Calculated properties

* xenotime ytterbium phosphate: HSE06 ε∞ 3.09, index of refraction (n) 1.76, birefringence magnitude 0.090, electronic zero-frequency reflectivity R(0) 0.075, αe 6.81 Å³ per formula unit [expt.: refractive index = 1.853 (at 589 nm, along c)]